reaction RhCp(CO)2* → Rh(CO)2* + (Cp)* on Rh(111) precovered with 1.3 (Cp) per nm², 1.57 nm² cell / r2SCAN+rVV10//rev-vdW-DF2 (remark: the same calculation in rev-vdW-DF2 missed its lab check on clean surfaces' barriers; DFT didn't follow the whole path; the slab's lower magnetic state isn't used; the clean surface's value is doubtful) / ΔΔE_TS (covered − clean, each vs. gas phase) 0.03 eV